{"compound": "Al₅N₆Sc", "space_group": "#12", "system": "(010) slab, slab thickness = 4.4 Å", "method": "r²SCAN", "E_surf [J/m^2]": 4.04}